Calculated properties

DFT (PBE) gives SiPb (I-4m2) a volume per atom of 24.7 A^3/atom.